Calculated properties

* CuNiO$_{2}$ [C2/c, no. 15]: CHGNet 0.3.0 (machine-learned potential) mean atomic volume 11 A^3/atom
* ordered Cd$_{0.5}$Hg$_{0.25}$Zn$_{0.25}$S [Pm, no. 6], (001) in-plane biaxial strain of -1.5%: HSE06@PBE calculated smallest direct gap 1.724 eV